Relaxed structures from a DFT study of the reaction O-WF5* + tBuOH → O-WF4(OtBu)* + HF (co-reactant's ligand exchange; following O-H* + WF6 → O-WF5* + HF; the grafted W is bonded to one O of the surface) on α-cristobalite SiO2(101) with 4.9 single silanols per nm²

They can include metastable forms, forms that only their symmetry keeps from distorting, and reference structures, such as a clean host or a free molecule. Many lattices were held, and may come from another functional. Learned potentials proposed many of the starting structures, and made any amorphous part.

A slab (4 C, 4 F, 24 H, 65 O, 32 Si and 1 W atoms), relaxed in r2SCAN+rVV10 with the first 40 atoms held:
130
Lattice="12.8567 0 0 -2.0524 12.6918 0 0 0 27.5" pbc="T T F"
H 7.08 2.814 6
H 3.353 5.987 6
H -0.375 9.16 6
H 8.755 12.333 6
H 1.73 0.184 6.474
H 10.859 3.357 6.474
H 7.132 6.53 6.474
H 3.405 9.703 6.474
O 5.86 1.102 7.332
O 2.133 4.275 7.332
O 11.262 7.448 7.332
O 7.535 10.621 7.332
Si 6.589 2.542 7.355
Si 2.862 5.715 7.355
Si -0.866 8.888 7.355
Si 8.264 12.061 7.355
Si 2.254 0.294 7.843
O 9.266 0.518 7.774
Si 11.383 3.467 7.843
O 5.539 3.691 7.774
Si 7.656 6.64 7.843
O 1.812 6.864 7.774
Si 3.929 9.813 7.843
O 10.942 10.037 7.774
O 0 2.816 7.898
O 9.129 5.989 7.898
O 5.402 9.162 7.898
O 1.675 12.335 7.898
Si 5.232 0.017 8.345
O 2.383 1.84 8.29
Si 1.505 3.19 8.345
O 11.512 5.013 8.29
Si 10.634 6.363 8.345
O 7.785 8.186 8.29
Si 6.907 9.536 8.345
O 4.058 11.358 8.29
O 7.806 2.577 8.414
O 4.078 5.75 8.414
O 0.351 8.923 8.414
O 9.48 12.096 8.414
Si 9.11 1.723 8.845
O 10.41 2.679 8.866
Si 5.378 4.892 8.857
O 6.68 5.848 8.865
Si 1.646 8.064 8.853
O 2.955 9.016 8.868
Si 10.779 11.237 8.851
O -0.774 12.192 8.867
O 5.248 0.638 9.836
O 1.539 3.834 9.823
O 10.663 7.019 9.817
O 6.922 10.15 9.839
O 8.952 1.146 10.346
O 1.404 7.491 10.341
O 10.559 10.658 10.342
O 5.202 4.315 10.357
O 0.125 2.144 11.243
O 9.2 5.361 11.218
Si 4.595 0.39 11.29
Si 0.883 3.576 11.268
Si 9.997 6.772 11.26
O 5.5 8.519 11.346
Si 6.293 9.924 11.307
O 1.771 11.662 11.29
O 3.582 1.599 11.635
O -0.158 4.761 11.608
O 8.984 7.975 11.613
O 5.291 11.157 11.627
Si 9.454 1.394 11.863
Si 5.685 4.524 11.893
Si 1.934 7.657 11.863
Si 11.092 10.842 11.86
O 3.401 7.004 11.98
O -0.301 10.195 12.021
O 10.91 0.763 12.15
O 7.163 3.914 12.131
O 9.568 2.958 12.233
O -1.625 12.406 12.245
O 5.792 6.085 12.283
O 2.072 9.212 12.282
O 5.779 0.431 12.4
Si 12.472 1.1 12.378
O 2.044 3.605 12.395
Si 8.704 4.319 12.361
O 11.161 6.767 12.382
Si 4.901 7.432 12.399
O 7.47 9.968 12.417
Si 1.227 10.585 12.384
Si -0.384 5.896 12.745
Si 5.081 12.316 12.725
O 8.386 0.638 12.817
Si 3.363 2.743 12.766
O 4.647 3.719 12.841
O 0.902 6.869 12.834
Si 8.784 9.088 12.777
O 10.054 10.09 12.845
O 8.934 4.996 13.828
O 1.363 11.266 13.845
O -0.136 1.755 13.854
O 4.844 8.017 13.897
H 9.851 4.99 14.145
H 0.789 1.745 14.15
O 2.986 2.064 14.197
O -0.761 5.185 14.164
O 8.521 8.383 14.212
O 4.922 11.633 14.191
H 8.673 7.433 14.283
H 8.023 12.007 14.327
H -0.323 4.351 14.37
H 5.606 8.358 14.377
H 3.523 1.33 14.517
H 1.912 10.838 14.521
H 9.284 1.647 14.977
C 8.448 11.871 15.322
H 9.501 12.164 15.285
H 8.389 10.816 15.6
F 3.212 10.426 15.728
C 9.765 1.517 15.948
H 10.795 1.874 15.871
F 5.679 9.777 15.984
W 4.798 11.428 16.038
F 5.763 0.252 16.13
C 9.783 0.05 16.341
O 6.339 12.302 16.348
H 9.233 2.113 16.691
H 11.342 0.165 17.801
C 8.25 12.524 17.751
F 4.463 11.176 17.851
H 8.211 11.466 18.018
H 9.719 0.406 18.473

A slab (4 C, 4 F, 24 H, 65 O, 32 Si and 1 W atoms), relaxed in r2SCAN+rVV10 with the first 40 atoms held:
130
Lattice="12.8567 0 0 -2.0524 12.6918 0 0 0 27.5" pbc="T T F"
H 7.08 2.814 6
H 3.353 5.987 6
H -0.375 9.16 6
H 8.755 12.333 6
H 1.73 0.184 6.474
H 10.859 3.357 6.474
H 7.132 6.53 6.474
H 3.405 9.703 6.474
O 5.86 1.102 7.332
O 2.133 4.275 7.332
O 11.262 7.448 7.332
O 7.535 10.621 7.332
Si 6.589 2.542 7.355
Si 2.862 5.715 7.355
Si -0.866 8.888 7.355
Si 8.264 12.061 7.355
Si 2.254 0.294 7.843
O 9.266 0.518 7.774
Si 11.383 3.467 7.843
O 5.539 3.691 7.774
Si 7.656 6.64 7.843
O 1.812 6.864 7.774
Si 3.929 9.813 7.843
O 10.942 10.037 7.774
O 0 2.816 7.898
O 9.129 5.989 7.898
O 5.402 9.162 7.898
O 1.675 12.335 7.898
Si 5.232 0.017 8.345
O 2.383 1.84 8.29
Si 1.505 3.19 8.345
O 11.512 5.013 8.29
Si 10.634 6.363 8.345
O 7.785 8.186 8.29
Si 6.907 9.536 8.345
O 4.058 11.358 8.29
O 7.806 2.577 8.414
O 4.078 5.75 8.414
O 0.351 8.923 8.414
O 9.48 12.096 8.414
Si 9.109 1.722 8.846
O 10.409 2.678 8.866
Si 5.379 4.892 8.854
O 6.68 5.849 8.865
Si 1.649 8.065 8.857
O 2.954 9.019 8.867
Si 10.776 11.237 8.851
O -0.773 12.188 8.868
O 5.24 0.639 9.835
O 1.545 3.83 9.824
O 10.677 7.023 9.814
O 6.91 10.166 9.834
O 8.942 1.147 10.348
O 10.523 10.664 10.338
O 5.207 4.304 10.35
O 1.448 7.49 10.354
O 0.148 2.123 11.242
O 9.216 5.344 11.187
Si 10.003 6.761 11.248
Si 4.592 0.397 11.293
Si 0.897 3.561 11.272
O 5.484 8.522 11.305
Si 6.283 9.926 11.3
O 1.771 11.668 11.299
O 3.585 1.609 11.644
O -0.154 4.743 11.605
O 8.979 7.955 11.597
O 5.283 11.147 11.663
Si 9.457 1.383 11.863
Si 5.693 4.524 11.882
Si 1.938 7.669 11.891
Si 11.072 10.826 11.853
O -0.317 10.175 11.952
O 10.915 0.756 12.128
O 7.174 3.92 12.131
O 3.411 7.045 12.089
O 9.571 2.949 12.238
Si 8.719 4.318 12.342
O 5.805 6.088 12.25
O 2.051 9.225 12.307
O -1.636 12.384 12.262
O 5.789 0.449 12.388
Si 12.475 1.087 12.378
O 2.055 3.606 12.401
O 11.16 6.752 12.378
Si 4.941 7.449 12.403
O 7.465 9.953 12.402
Si 1.188 10.591 12.373
Si -0.383 5.878 12.738
Si 5.078 12.324 12.74
O 8.393 0.633 12.828
Si 3.375 2.747 12.784
O 4.663 3.728 12.842
O 0.895 6.86 12.835
Si 8.77 9.067 12.761
O 10.053 10.048 12.842
O -0.158 1.767 13.844
O 8.972 5.019 13.798
O 1.234 11.275 13.833
O 5.061 8.057 13.896
H 9.902 5.023 14.083
H 0.744 1.708 14.195
O 3.025 2.089 14.223
O -0.771 5.156 14.152
H 5.94 8.244 14.247
O 8.442 8.334 14.174
O 4.867 11.698 14.232
H -0.382 4.288 14.319
H 8.719 7.414 14.268
H 7.031 2.513 14.472
H 1.754 10.878 14.546
H 3.611 1.412 14.591
H 9.443 1.822 14.915
F 5.021 0.392 15.49
C 6.97 2.865 15.505
H 7.278 3.913 15.522
H 5.934 2.794 15.842
F 3.071 10.576 15.785
C 9.346 2.132 15.957
H 9.699 3.162 16.048
W 4.378 11.927 16.017
O 7.496 0.665 16.269
C 7.895 2.064 16.405
H 9.976 1.49 16.577
F 5.584 10.65 16.587
F 3.715 12.059 17.758
C 7.725 2.411 17.873
H 8.014 3.453 18.028
H 6.685 2.287 18.182
H 8.359 1.777 18.496

A slab (4 C, 4 F, 24 H, 65 O, 32 Si and 1 W atoms), relaxed in r2SCAN+rVV10 with the first 40 atoms held:
130
Lattice="12.8567 0 0 -2.0524 12.6918 0 0 0 27.5" pbc="T T F"
H 7.08 2.814 6
H 3.353 5.987 6
H -0.375 9.16 6
H 8.755 12.333 6
H 1.73 0.184 6.474
H 10.859 3.357 6.474
H 7.132 6.53 6.474
H 3.405 9.703 6.474
O 5.86 1.102 7.332
O 2.133 4.275 7.332
O 11.262 7.448 7.332
O 7.535 10.621 7.332
Si 6.589 2.542 7.355
Si 2.862 5.715 7.355
Si -0.866 8.888 7.355
Si 8.264 12.061 7.355
Si 2.254 0.294 7.843
O 9.266 0.518 7.774
Si 11.383 3.467 7.843
O 5.539 3.691 7.774
Si 7.656 6.64 7.843
O 1.812 6.864 7.774
Si 3.929 9.813 7.843
O 10.942 10.037 7.774
O 0 2.816 7.898
O 9.129 5.989 7.898
O 5.402 9.162 7.898
O 1.675 12.335 7.898
Si 5.232 0.017 8.345
O 2.383 1.84 8.29
Si 1.505 3.19 8.345
O 11.512 5.013 8.29
Si 10.634 6.363 8.345
O 7.785 8.186 8.29
Si 6.907 9.536 8.345
O 4.058 11.358 8.29
O 7.806 2.577 8.414
O 4.078 5.75 8.414
O 0.351 8.923 8.414
O 9.48 12.096 8.414
Si 9.11 1.724 8.844
Si 1.645 8.064 8.848
O 10.41 2.679 8.867
Si 5.375 4.892 8.854
O 6.679 5.848 8.866
O 2.955 9.016 8.868
Si 10.782 11.236 8.852
O -0.773 12.194 8.867
O 5.267 0.643 9.832
O 1.532 3.846 9.818
O 10.664 7.01 9.822
O 6.912 10.147 9.843
O 8.949 1.15 10.347
O 5.181 4.305 10.347
O 1.395 7.48 10.328
O 10.595 10.647 10.346
Si 4.638 0.388 11.292
O 0.179 2.146 11.259
Si 0.914 3.59 11.284
O 9.229 5.37 11.274
Si 10.054 6.765 11.29
Si 6.336 9.916 11.33
O 1.841 11.648 11.302
O 5.588 8.493 11.417
O 3.604 1.57 11.648
O -0.129 4.759 11.658
O 9.046 7.972 11.662
O 5.309 11.118 11.69
Si 1.993 7.624 11.824
Si 9.496 1.38 11.852
Si 5.713 4.478 11.869
O 3.46 6.956 11.856
Si -1.699 10.839 11.854
O 7.193 3.847 12.023
O -0.231 10.194 12.021
O 10.953 0.734 12.084
O 2.156 9.181 12.239
O -1.571 12.404 12.228
O 9.601 2.937 12.255
O 5.841 6.032 12.289
O 5.835 0.447 12.39
Si 12.506 1.089 12.367
O 2.108 3.618 12.374
Si 8.712 4.282 12.358
O 11.233 6.764 12.387
Si 4.928 7.369 12.39
O 7.545 10.007 12.404
Si 1.307 10.547 12.371
Si 5.122 12.325 12.74
O 8.452 0.608 12.824
Si 3.394 2.727 12.767
O 4.702 3.673 12.844
Si -0.307 5.909 12.799
O 0.994 6.865 12.837
Si 8.845 9.113 12.787
O 10.137 10.083 12.858
O -0.191 1.702 13.862
O 8.943 4.846 13.868
O 4.761 7.873 13.905
O 1.495 11.186 13.856
H 0.705 1.932 14.147
H 8.648 5.74 14.079
O 3.009 2.051 14.197
O 8.579 8.362 14.206
O 4.944 11.711 14.242
O -0.49 5.284 14.277
H 8.39 11.983 14.313
H 3.431 1.216 14.43
H 5.383 8.432 14.384
H 11.508 4.888 14.464
H 1.996 10.672 14.502
H 7.949 8.778 14.806
H 9.454 1.579 14.912
C 8.825 11.933 15.314
H 9.829 12.362 15.267
F 6.192 9.676 15.434
H 8.908 10.89 15.626
F 3.641 10.094 15.753
C 9.889 1.494 15.909
H 10.874 1.964 15.891
W 5.153 11.192 16.009
C 10.046 0.037 16.304
O 6.655 12.145 16.26
H 9.252 2.022 16.621
F 4.021 12.511 16.64
F 5.24 10.455 17.717
C 8.481 12.566 17.732
H 11.538 0.295 17.814
H 8.521 11.512 18.014
H 9.878 0.404 18.427

A slab (4 C, 4 F, 24 H, 65 O, 32 Si and 1 W atoms), relaxed in r2SCAN+rVV10 with the first 40 atoms held:
130
Lattice="12.8567 0 0 -2.0524 12.6918 0 0 0 27.5" pbc="T T F"
H 7.08 2.814 6
H 3.353 5.987 6
H -0.375 9.16 6
H 8.755 12.333 6
H 1.73 0.184 6.474
H 10.859 3.357 6.474
H 7.132 6.53 6.474
H 3.405 9.703 6.474
O 5.86 1.102 7.332
O 2.133 4.275 7.332
O 11.262 7.448 7.332
O 7.535 10.621 7.332
Si 6.589 2.542 7.355
Si 2.862 5.715 7.355
Si -0.866 8.888 7.355
Si 8.264 12.061 7.355
Si 2.254 0.294 7.843
O 9.266 0.518 7.774
Si 11.383 3.467 7.843
O 5.539 3.691 7.774
Si 7.656 6.64 7.843
O 1.812 6.864 7.774
Si 3.929 9.813 7.843
O 10.942 10.037 7.774
O 0 2.816 7.898
O 9.129 5.989 7.898
O 5.402 9.162 7.898
O 1.675 12.335 7.898
Si 5.232 0.017 8.345
O 2.383 1.84 8.29
Si 1.505 3.19 8.345
O 11.512 5.013 8.29
Si 10.634 6.363 8.345
O 7.785 8.186 8.29
Si 6.907 9.536 8.345
O 4.058 11.358 8.29
O 7.806 2.577 8.414
O 4.078 5.75 8.414
O 0.351 8.923 8.414
O 9.48 12.096 8.414
Si 9.11 1.722 8.844
Si 10.777 11.237 8.849
O 10.409 2.68 8.865
Si 5.377 4.889 8.851
O 6.678 5.848 8.867
Si 1.652 8.067 8.857
O 2.955 9.023 8.866
O -0.774 12.191 8.867
O 5.251 0.653 9.829
O 1.535 3.839 9.822
O 10.635 7.013 9.824
O 6.918 10.159 9.833
O 8.957 1.128 10.34
O 5.182 4.274 10.331
O 10.549 10.658 10.337
O 1.476 7.51 10.365
Si 4.589 0.421 11.279
O 0.096 2.192 11.262
Si 0.878 3.611 11.272
O 9.179 5.411 11.296
Si 9.986 6.814 11.288
Si 6.288 9.959 11.299
O 1.765 11.694 11.275
O 5.46 8.572 11.359
O 3.578 1.631 11.621
O -0.136 4.82 11.605
O 8.993 8.038 11.636
O 5.288 11.2 11.602
Si 11.094 10.868 11.847
Si 9.463 1.404 11.851
Si 5.691 4.499 11.853
Si 1.961 7.705 11.901
O -0.3 10.209 11.993
O 7.158 3.865 12.078
O 3.428 7.077 12.137
O 10.911 0.759 12.155
O 9.586 2.973 12.177
O 5.82 6.074 12.167
O -1.604 12.438 12.197
O 2.084 9.268 12.311
O 5.771 0.465 12.394
Si 12.471 1.115 12.377
O 2.041 3.629 12.397
Si 8.683 4.305 12.374
O 11.174 6.815 12.384
Si 4.983 7.427 12.409
O 7.462 10.012 12.404
Si 1.212 10.63 12.374
Si 5.079 12.356 12.701
O 8.384 0.671 12.818
Si 3.361 2.767 12.761
O 4.645 3.745 12.834
Si -0.375 5.944 12.753
O 0.908 6.926 12.849
Si 8.787 9.156 12.799
O 10.064 10.147 12.859
O 1.313 11.34 13.825
O -0.14 1.732 13.867
O 8.808 4.862 13.888
O 5.355 7.851 13.929
H 0.785 1.733 14.16
O 2.995 2.081 14.191
H 9.685 5.117 14.202
O -0.733 5.234 14.172
O 4.909 11.649 14.162
O 8.605 8.51 14.268
H -0.311 4.392 14.373
H 7.759 8.078 14.441
H 4.951 8.585 14.401
H 7.987 12.062 14.391
H 3.533 1.342 14.5
H 1.842 10.919 14.52
H 9.284 1.713 15.036
C 8.378 11.909 15.399
H 9.435 12.189 15.396
F 3.15 10.451 15.651
H 8.299 10.852 15.66
F 5.644 0.309 15.992
C 9.723 1.562 16.024
H 10.762 1.897 15.99
F 5.56 9.834 16.015
W 4.708 11.505 16.006
C 9.698 0.091 16.402
O 6.238 12.371 16.359
H 9.177 2.166 16.752
F 4.283 11.305 17.806
C 8.102 12.537 17.829
H 11.198 0.151 17.926
H 8.027 11.478 18.081
H 9.554 0.425 18.533

A slab (4 C, 4 F, 24 H, 65 O, 32 Si and 1 W atoms), relaxed in r2SCAN+rVV10 with the first 40 atoms held:
130
Lattice="12.8567 0 0 -2.0524 12.6918 0 0 0 27.5" pbc="T T F"
H 7.08 2.814 6
H 3.353 5.987 6
H -0.375 9.16 6
H 8.755 12.333 6
H 1.73 0.184 6.474
H 10.859 3.357 6.474
H 7.132 6.53 6.474
H 3.405 9.703 6.474
O 5.86 1.102 7.332
O 2.133 4.275 7.332
O 11.262 7.448 7.332
O 7.535 10.621 7.332
Si 6.589 2.542 7.355
Si 2.862 5.715 7.355
Si -0.866 8.888 7.355
Si 8.264 12.061 7.355
Si 2.254 0.294 7.843
O 9.266 0.518 7.774
Si 11.383 3.467 7.843
O 5.539 3.691 7.774
Si 7.656 6.64 7.843
O 1.812 6.864 7.774
Si 3.929 9.813 7.843
O 10.942 10.037 7.774
O 0 2.816 7.898
O 9.129 5.989 7.898
O 5.402 9.162 7.898
O 1.675 12.335 7.898
Si 5.232 0.017 8.345
O 2.383 1.84 8.29
Si 1.505 3.19 8.345
O 11.512 5.013 8.29
Si 10.634 6.363 8.345
O 7.785 8.186 8.29
Si 6.907 9.536 8.345
O 4.058 11.358 8.29
O 7.806 2.577 8.414
O 4.078 5.75 8.414
O 0.351 8.923 8.414
O 9.48 12.096 8.414
Si 9.11 1.722 8.846
Si 10.776 11.236 8.85
O 10.409 2.679 8.866
Si 5.379 4.892 8.854
O 6.681 5.849 8.864
Si 1.649 8.065 8.855
O 2.955 9.019 8.866
O -0.775 12.19 8.868
O 5.237 0.645 9.833
O 1.535 3.823 9.83
O 10.661 7.018 9.818
O 6.923 10.166 9.831
O 8.95 1.142 10.346
O 10.535 10.651 10.334
O 5.206 4.31 10.351
O 1.442 7.495 10.352
O 9.207 5.357 11.222
Si 4.58 0.407 11.287
O 0.108 2.153 11.266
Si 0.882 3.577 11.28
Si 9.996 6.772 11.261
O 5.492 8.53 11.309
Si 6.282 9.937 11.291
O 1.749 11.684 11.286
O 3.581 1.626 11.637
O -0.147 4.777 11.613
O 8.977 7.973 11.613
O 5.276 11.163 11.615
Si 11.077 10.833 11.848
Si 9.448 1.383 11.865
Si 5.693 4.533 11.883
Si 1.945 7.686 11.882
O -0.316 10.181 11.981
O 7.167 3.916 12.131
O 3.413 7.05 12.067
O 10.902 0.749 12.156
O 9.566 2.948 12.232
O 5.809 6.098 12.248
O -1.631 12.397 12.227
O 2.067 9.245 12.288
O 5.771 0.445 12.388
Si 12.465 1.088 12.386
O 2.036 3.6 12.414
Si 8.709 4.313 12.362
O 11.159 6.775 12.385
Si 4.94 7.454 12.4
O 7.459 9.981 12.402
Si 1.196 10.605 12.374
Si -0.378 5.914 12.746
Si 5.063 12.318 12.716
O 8.376 0.63 12.82
Si 3.373 2.761 12.78
O 4.65 3.75 12.838
O 0.901 6.895 12.838
Si 8.764 9.095 12.766
O 10.046 10.081 12.844
O 8.947 4.982 13.831
O 1.268 11.291 13.832
O -0.145 1.712 13.873
O 5.023 8.063 13.894
H 9.865 4.969 14.145
H 0.772 1.676 14.186
O 3.04 2.096 14.224
O -0.755 5.213 14.171
O 8.438 8.392 14.194
O 4.874 11.629 14.18
H 8.725 7.479 14.319
H 5.884 8.26 14.281
H -0.259 4.427 14.424
H 1.82 10.914 14.533
H 7.943 12.163 14.458
H 3.686 1.502 14.626
H 9.417 1.898 14.929
C 8.248 12.034 15.498
H 9.323 12.224 15.562
F 5.521 0.572 15.653
F 3.052 10.678 15.808
H 8.056 11.004 15.805
C 9.754 1.767 15.958
H 10.815 2.023 16.006
W 4.58 11.788 16.014
O 8.147 0.034 16.27
C 9.572 0.326 16.401
F 5.455 10.196 16.414
H 9.192 2.446 16.603
F 4.053 11.994 17.79
C 9.905 0.12 17.869
H 10.965 0.328 18.029
H 7.652 11.781 18.167
H 9.318 0.794 18.498
